DFT results

PbCuS2 (space group P4/mmm) by MACE-MPA-0 (machine-learned potential) => lowest optical phonon at the zone centre (negative if imaginary) -137.4 cm⁻¹